Computed values

Bi3LiO4Br2 (Amm2) by r²SCAN -> mean atoms-in-molecules (AIM) basin volume for Li 3.8 Å^3, mean atoms-in-molecules (AIM) basin volume for Bi 19.8 Å^3, mean atoms-in-molecules (AIM) basin volume for O 14.4 Å^3, mean atoms-in-molecules (AIM) basin volume for Br 35.2 Å^3
PdCuO3 (Cmc2_1) by r²SCAN -> nearest-neighbour bond length d(Cu–O) 1.93 Å, nearest-neighbour bond length d(Pd–O) 2.01 Å